{"compound": "H/Si(110) at a coverage of one H on every top-layer Si atom", "system": "etch step (*Si)(*SiH)2SiH + H2O(g) → (*SiH)2SiH(OH) + *SiH (H2O breaking the Si-Si back bond), 1.25 nm² supercell", "method": "r2SCAN+rVV10", "remark": "not checked against measurements", "adsorption energy E_ads before reaction (negative = exothermic) [eV]": -0.14, "product energy minus the sum of the isolated reactant energies [eV]": -0.21}